Simulation summary

Q: What does HSE06-D3(BJ)//r2SCAN+rVV10 give for the reaction Zn* + 2 F* + 2 Hhfac(g) → Zn(hfac)2(g) + 2 HF(g) at the added Zn atom (originally bonded to 5 F) on ZnF2 (110) with one ZnF2 unit added (1.65 nm² surface cell) (remark: r2SCAN+rVV10 missed its lab check on which materials etch; a structure isn't fully relaxed)?
A: The overall reaction energy per atom removed is 0.85 eV.

Q: What does r2SCAN+rVV10 give for the reaction Ba* + 2 F* + SiI4(g) → Ba vacancy + BaFI(g) + SiFI3(g) at a top Ba atom (originally bonded to 7 F) on (111) surface of BaF2 (1.48 nm² surface cell) (remark: this method missed its lab check on which materials etch)?
A: The overall reaction energy per atom removed is 4.97 eV.

Q: What does HSE06-D3(BJ)//r2SCAN+rVV10 give for the reaction Hf* + 4 F* + 3 C2H6(g) → Hf vacancy + HfF(C2H5)3(g) + 3 HF(g) at a top Hf atom (originally bonded to 6 F) on HfF4(100) (1.52 nm² cell) (remark: r2SCAN+rVV10 missed its lab check on which materials etch)?
A: The overall reaction energy per atom removed is 10.36 eV.

Q: What does RPBE//r2SCAN+rVV10 give for the reaction La* + 3 F* + Ga(NMe2)3(g) → La vacancy + LaF2(NMe2)(g) + GaF(NMe2)2(g) at a top La atom (originally bonded to 9 F) on (0001) surface of LaF3 (1.33 nm² surface cell) (remark: r2SCAN+rVV10 missed its lab check on which materials etch)?
A: The overall reaction energy per atom removed is 3.66 eV.

Q: What does HSE06-D3(BJ)//r2SCAN+rVV10 give for the etch reaction 1/2 In2O3(s) + 3 HCl(g) + 2 CO(g) → InCl3(CO)2(g) + 1.5 H2O(g) of bulk In2O3 in Ia-3 (remark: only r2SCAN+rVV10 has a lab check's verdict)?
A: The overall reaction energy per atom removed is -0.95 eV.

Q: What does ωB97M-V//r2SCAN+rVV10 give for the reaction Hf* + 4 Cl* + 3 H(Me2amd)(g) → Hf vacancy + HfCl(Me2amd)3(g) + 3 HCl(g) (Me2amd = N,N'-dimethylacetamidinate) at a top Hf atom (originally bonded to 4 O and 3 Cl) on m-HfO2(-111) chlorinated to 9.2 Cl per nm² (1.31 nm² surface cell) (remark: r2SCAN+rVV10 missed its lab check on which materials etch; includes the strain of a crowded layer; may include a rearrangement of the surface)?
A: The overall reaction energy per atom removed is 2.07 eV.

Task: estimate the rev-vdW-DF2//r2SCAN+rVV10 result for the reaction Cu* + 2 Cl* + HI(g) → Cu vacancy + CuClI(g) + HCl(g) at a top Cu atom (originally bonded to 4 Cl) on (001) surface of CuCl2 (1.67 nm² surface cell) (remark: r2SCAN+rVV10 missed its lab check on which materials etch; a lower magnetic state may exist; its electronic state is in doubt).
Answer: overall reaction energy per atom removed 2.35 eV

Task: estimate the ωB97M-V//r2SCAN+rVV10 result for the reaction Hf* + 4 F* + 4 SiCl4(g) → Hf vacancy + HfCl4(g) + 4 SiFCl3(g) at a top Hf atom (originally bonded to 6 F) on amorphous HfOF2 (1.39 nm² cell) (remark: r2SCAN+rVV10 missed its lab check on which materials etch; one site of one small amorphous model).
Answer: overall reaction energy per atom removed 1.73 eV

Q: What does HSE06-D3(BJ)//r2SCAN+rVV10 give for the reaction Ti* + 4 Hacac(g) → Ti vacancy holding 4 H + Ti(acac)4(g) at a top Ti atom (originally bonded to 5 O) on bare anatase TiO2(101) (1.55 nm² surface cell) (remark: r2SCAN+rVV10 missed its lab check on which materials etch)?
A: The overall reaction energy per atom removed is -0.08 eV.

Task: estimate the HSE06-D3(BJ)//r2SCAN+rVV10 result for the etch reaction YF3(s) + 2 C2H6(g) → YF(C2H5)2(g) + 2 HF(g) of solid YF3 in Pnma (remark: only r2SCAN+rVV10 has a lab check's verdict).
Answer: overall reaction energy per atom removed 9.75 eV

Task: estimate the ωB97M-V//r2SCAN+rVV10 result for the etch reaction LiF(s) + NMe3(g) → LiF(NMe3)(g) of solid LiF in Fm-3m (remark: only r2SCAN+rVV10 has a lab check's verdict).
Answer: overall reaction energy per atom removed 2.05 eV

Q: What does ωB97M-V//r2SCAN+rVV10 give for the reaction Al* + 3 Hhfac(g) → Al vacancy holding 3 H + Al(hfac)3(g) at a top Al atom (originally bonded to 3 O) on bare amorphous Al2O3 (1.11 nm² cell) (remark: r2SCAN+rVV10 missed its lab check on which materials etch; one patch of a glass that a learned potential made)?
A: The overall reaction energy per atom removed is -4.17 eV.

Task: estimate the rev-vdW-DF2//r2SCAN+rVV10 result for the reaction Hf* + 4 F* + TMEDA(g) → Hf vacancy + HfF4(TMEDA)(g) (TMEDA = tetramethylethylenediamine) at a top Hf atom (originally bonded to 6 F) on non-crystalline HfF4 (1.39 nm² surface cell) (remark: not checked against measurements; one site of one small amorphous model).
Answer: overall reaction energy per atom removed 0.38 eV

Q: What does RPBE//r2SCAN+rVV10 give for the reaction Al* + 3 F* + 2 Hdmae(g) → Al vacancy + AlF(dmae)2(g) + 2 HF(g) (dmae = 2-dimethylaminoethoxide) at a top Al atom (originally bonded to 6 F) on 6-fold site of α-AlF3(01-12) (1.92 nm² surface cell) (remark: r2SCAN+rVV10 missed its lab check on which materials etch)?
A: The overall reaction energy per atom removed is 3.16 eV.

Q: What does r2SCAN+rVV10 give for the reaction Ga* + 3 F* + 3 CH4(g) → Ga vacancy + Ga(CH3)3(g) + 3 HF(g) at a top Ga atom (originally bonded to 3 F and 2 O) on surface-fluorinated β-Ga2O3(010), 11.6 F nm⁻² (1.37 nm² surface cell) (remark: this method missed its lab check on which materials etch; the surface is metastable, as it has a lower form)?
A: The overall reaction energy per atom removed is 8.01 eV.

Q: What does r2SCAN+rVV10 give for the reaction Ga* + 3 F* + 2 Hacac(g) → Ga vacancy + GaF(acac)2(g) + 2 HF(g) at a top Ga atom (originally bonded to 5 F) on non-crystalline GaF3 (1.39 nm² surface cell) (remark: this method missed its lab check on which materials etch; one site of one small amorphous model)?
A: The overall reaction energy per atom removed is 1.97 eV.

Task: estimate the RPBE//r2SCAN+rVV10 result for the etch reaction ZnO(s) + 2 HCl(g) + NH3(g) → ZnCl2(NH3)(g) + H2O(g) of bulk ZnO in P63mc (remark: only r2SCAN+rVV10 has a lab check's verdict).
Answer: overall reaction energy per atom removed -1.49 eV

Q: What does r2SCAN+rVV10 give for the etch reaction Co(s) + PF3(g) → Co(PF3)(g) of Co (bulk) in P63/mmc (remark: another spin state is close in energy)?
A: The overall reaction energy per atom removed is 3.70 eV.

Task: estimate the RPBE//r2SCAN+rVV10 result for the reaction Hf* + 4 F* + 3 SiCl4(g) → Hf vacancy + HfFCl3(g) + 3 SiFCl3(g) at a top Hf atom (originally bonded to already come out onto the surface, 6.3 Å from its site, and has 6 F) on F-terminated m-HfO2(-111) (18.3 F nm⁻²) (on a reconstructed surface, cell area 1.31 nm²) (remark: r2SCAN+rVV10 missed its lab check on which materials etch; the surface has many rebuilt forms, and lower ones may exist; the surface is metastable, as it has a lower form).
Answer: overall reaction energy per atom removed 0.32 eV

Q: What does rev-vdW-DF2//r2SCAN+rVV10 give for the reaction Zr* + 4 F* + H2(g) → Zr vacancy + ZrHF3(g) + HF(g) at a top Zr atom (originally bonded to already come out onto the surface, 6.4 Å from its site, and has 6 F) on F-terminated m-ZrO2(-111) (18.0 F nm⁻²) (on a reconstructed surface, cell area 1.33 nm²) (remark: r2SCAN+rVV10 missed its lab check on which materials etch; the surface has many rebuilt forms, and lower ones may exist; the surface is metastable, as it has a lower form)?
A: The overall reaction energy per atom removed is 4.21 eV.

Task: estimate the RPBE//r2SCAN+rVV10 result for the etch reaction NiO(s) + 2 Hhfac(g) → Ni(hfac)2(g) + H2O(g) of solid NiO in Fm-3m (remark: only r2SCAN+rVV10 has a lab check's verdict; a structure isn't fully relaxed; another spin state is close in energy).
Answer: overall reaction energy per atom removed -0.85 eV

Q: What does rev-vdW-DF2//r2SCAN+rVV10 give for the reaction Mg* + 2 Cl* + 2 CF3COOH(g) → Mg vacancy + Mg(CF3COO)2(g) + 2 HCl(g) at a top Mg atom (originally bonded to 5 Cl) on (10-14) surface of MgCl2 (1.56 nm² surface cell) (remark: r2SCAN+rVV10 missed its lab check on which materials etch)?
A: The overall reaction energy per atom removed is 2.56 eV.

Q: What does RPBE//r2SCAN+rVV10 give for the etch reaction ScF3(s) + 3 CH4(g) → Sc(CH3)3(g) + 3 HF(g) of solid ScF3 in Pm-3m (remark: only r2SCAN+rVV10 has a lab check's verdict)?
A: The overall reaction energy per atom removed is 10.40 eV.

Q: What does rev-vdW-DF2//r2SCAN+rVV10 give for the etch reaction PdCl2(s) + 2 NH3(g) → PdCl2(NH3)2(g) of solid PdCl2 in Pnnm (remark: only r2SCAN+rVV10 has a lab check's verdict)?
A: The overall reaction energy per atom removed is -0.85 eV.

Q: What does r2SCAN+rVV10 give for the etch reaction CuCl(s) + 2 CNCH3(g) → CuCl(CNCH3)2(g) of solid CuCl in F-43m?
A: The overall reaction energy per atom removed is -0.81 eV.

Q: What does r2SCAN+rVV10 give for the reaction Mg* + 2 F* + SiH4(g) → Mg vacancy + MgHF(g) + SiH3F(g) at a top Mg atom (originally bonded to 5 F) on (110) surface of MgF2 (1.58 nm² surface cell) (remark: this method missed its lab check on which materials etch)?
A: The overall reaction energy per atom removed is 6.72 eV.

Q: What does RPBE//r2SCAN+rVV10 give for the reaction Al* + 3 F* + 2 Al(CH3)3(g) → Al vacancy + 3 AlF(CH3)2(g) at a top Al atom (originally bonded to 4 F and 2 O) on non-crystalline AlOF (on a reconstructed surface, cell area 1.39 nm²) (remark: r2SCAN+rVV10 missed its lab check on which materials etch; one site of one small amorphous model)?
A: The overall reaction energy per atom removed is 2.47 eV.

Task: estimate the RPBE//r2SCAN+rVV10 result for the etch reaction 1/2 Cu2O(s) + Hacnac(g) → Cu(acnac)(g) + 0.5 H2O(g) (acnac = 4-iminopent-2-en-2-olate) of solid Cu2O in Pn-3m (remark: only r2SCAN+rVV10 has a lab check's verdict).
Answer: overall reaction energy per atom removed 1.14 eV

Task: estimate the ωB97M-V//r2SCAN+rVV10 result for the reaction Zr* + 4 F* + Hhfac(g) → Zr vacancy + ZrF3(hfac)(g) + HF(g) at a top Zr atom (originally bonded to 6 F) on β-ZrF4(100) (1.54 nm² cell) (remark: r2SCAN+rVV10 missed its lab check on which materials etch).
Answer: overall reaction energy per atom removed 3.37 eV

Q: What does HSE06-D3(BJ)//r2SCAN+rVV10 give for the reaction In* + 3 F* + HBr(g) → In vacancy + InF2Br(g) + HF(g) at a top In atom (originally bonded to 6 F) on (01-12) surface of InF3 (1.17 nm² surface cell) (remark: r2SCAN+rVV10 missed its lab check on which materials etch)?
A: The overall reaction energy per atom removed is 3.89 eV.

Task: estimate the HSE06-D3(BJ)//r2SCAN+rVV10 result for the reaction Sn* + 4 Hhfac(g) → Sn vacancy holding 4 H + Sn(hfac)4(g) at a top Sn atom (originally bonded to 5 O) on bare rutile-phase SnO2(110) slab (1.29 nm² surface cell) (remark: r2SCAN+rVV10 missed its lab check on which materials etch; sensitive to the slab's thickness).
Answer: overall reaction energy per atom removed -1.33 eV

Q: What does rev-vdW-DF2//r2SCAN+rVV10 give for the etch reaction CoCl2(s) + 2 HI(g) → CoI2(g) + 2 HCl(g) of solid CoCl2 in R-3m (remark: only r2SCAN+rVV10 has a lab check's verdict)?
A: The overall reaction energy per atom removed is 1.48 eV.